Simulation summary

r2SCAN on r2SCAN+rVV10 geometries gives a C atom (bonded to 2 C and N) of intact adsorbed aniline on bare In0.5Ga0.5As(110) (coverage 0.69 per nm²) (remark: the alloy is an ordered stand-in; less sure, as electrons probably drifted into a level that the hole pulls down) a Bader charge on C in the core-hole state, including the charge of the hole of -0.88 e and a Bader electrons gained by the adsorbate upon core-hole creation (overestimates the charge transfer) of 0.26. HISS + transition-state theory with r2SCAN prefactors gives oxygen vacancy (V_O) in low-density amorphous InGaZnO4 (ρ = 5.24 g/cm³) (N = 168 atoms, sample 1) (remark: a learned potential made the glass; not checked against measurements; corrected for the glass's own relaxation) a log10 of the defect diffusion coefficient in cm²/s at 100 °C, with the Fermi level at the CBM and trapping at charge 0 of -36.9. CCSD(T)//ωB97X-D3(BJ) gives the gas-phase dissociative electron attachment e⁻ + MgCp(iPr) → MgCp⁻ + iPr (remark: not checked against measurements) a thermochemical threshold at 0 K of 1.32 eV. r2SCAN ΔSCF gives a pair made of the H interstitial and the H interstitial in GaP (charge 0, atom: P with 4 Ga at 2.35 to 2.39 Å, 2.8 Å from the defect) (remark: such values missed their lab check, which had only other elements; one k-point can split like atoms by about 0.3 eV) a P 2p core-level shift (CLS) referenced to the ideal bulk crystal of -0.05 eV, an initial-state component of the phosphorus 2p XPS chemical shift, referenced to the defect-free host of -0.03 eV and a final-state contribution to the P 2p core-level shift relative to the perfect crystal of -0.02 eV. LAK on r2SCAN geometries gives a Zn atom (bonded to 4 O at 1.89 to 2.11 Å) in amorphous phase of In-Ga-Zn-O with 3:2:1 cation stoichiometry (sample 8, generated by quenching, no defect introduced) (remark: such values missed their lab check; a learned potential made the glass) a ⁶⁷Zn NMR quadrupolar coupling parameter C_Q of -27.4 MHz. PBE0-D3(BJ)/SMD//B3LYP-D4 gives the cleavage of the Sn–O bond in the tin-oxo resist model cluster Sn(CH3)(OH)2-OSn(OH)2CH3 by aqueous H3PO4 (3 additional explicit H₂O, etchant at 1 mol L⁻¹, path starting with binding of the new group at the metal center) (remark: this method missed its lab check; the change with temperature is unreliable; a deeper minimum may come first, from which it would be higher; rough, as its top isn't a saddle; the metal has fewer neighbors than in many solids, so may react far more easily than its film; the metal may hold too few waters; ωB97M-V's barriers on metals are below measured ones; forms with a further bridge, which can be much lower, were left out) a log10 of the per-bond transition state theory rate in s⁻¹ at 80 °C in 1 M etchant of 8.0. DFT (r2SCAN) predicts that a Ga atom (bonded to 4 O; 3.18 Å from the defect) at interstitial H (charge +1; as a hydroxyl; nearest metals Zn at 2.4 Å, Zn at 2.5 Å, Zn at 2.7 Å, Zn at 2.8 Å and Ga at 3.1 Å) in amorphous phase of In-Ga-Zn-O with 3:1:2 cation stoichiometry (remark: such values missed their lab check; a learned potential made the glass) has a NQCC C_Q for Ga-71 of 22.7 MHz and an EFG tensor asymmetry of 0.17. r2SCAN+rVV10//rev-vdW-DF2 gives TiF2 adsorbed on the Al-terminated Al3Ti(110) surface pre-covered by 10.7 C nm⁻² (supercell area of 1.4 nm²) (remark: the same calculation in rev-vdW-DF2 missed its lab check on clean surfaces; the surface itself rearranges; the layer rearranges into a lower form than its reference; an adsorbed state may be short-lived; the layer has a lower arrangement that the search missed; may include a further rebuilding of the surface) an E_form (ref. Ti(s), HF(g), H2(g)) of -6.67 eV and a weakening of adsorption relative to the clean surface (positive if weaker) of -2.64 eV. HSE06-D3(BJ)//r2SCAN+rVV10 predicts that the reaction O-H* + AlMe3 → O-AlMe2* + CH4 (first ligand exchange) on low-cristobalite SiO2(101) carrying 2.4 TMS-capped sites (OSiMe3) and 2.4 OH per nm² (cell area 1.63 nm²) has an energy of the slab's lowest unoccupied state relative to the vacuum level after reaction and removal of any gas-phase product of -0.73 eV. LAK on r2SCAN geometries predicts that a Zn atom (bonded to 5 O; to 4 O without the defect; 2.38 Å from the defect) at interstitial H (charge -1; as a hydroxyl; nearest metals Zn at 2.2 Å, Zn at 2.4 Å, Zn at 2.4 Å, Zn at 2.4 Å and Zn at 2.7 Å) in amorphous Ga-Zn oxide (Ga:Zn = 1:2) (remark: such values missed their lab check; a learned potential made the glass; metals trap two of the electrons, and in HSE06 such forms are almost never as stable as charge +1; includes a lasting rearrangement of the glass) has a ⁶⁷Zn NMR quadrupolar coupling parameter C_Q of 15.5 MHz. G0W0@ωB97X-D3(BJ)//ωB97X-D3(BJ) predicts that gaseous WH2F (name: fluorodihydridotungsten) (remark: not checked against measurements) has a BE of occupied level 1 (levels counted from the highest, degeneracies grouped) of 8.6 eV, a BE of occupied level 2 (levels counted from the highest, degeneracies grouped) of 9.1 eV, a BE of occupied level 3 (levels counted from the highest, degeneracies grouped) of 9.3 eV, a BE of occupied level 4 (levels counted from the highest, degeneracies grouped) of 11.5 eV, a BE of occupied level 5 (levels counted from the highest, degeneracies grouped) of 11.9 eV and a BE of occupied level 6 (levels counted from the highest, degeneracies grouped) of 12.3 eV. PW6B95-D3(BJ)//ωB97X-D3(BJ) predicts that the post-reactive complex for VCl4 + AlI3 → VCl3I + AlClI2 (ligand exchange, gas phase) (total electron spin 1/2) (remark: not checked against measurements) has a relative enthalpy at 298 K (vs. separated reactants) of -70.3 kJ/mol.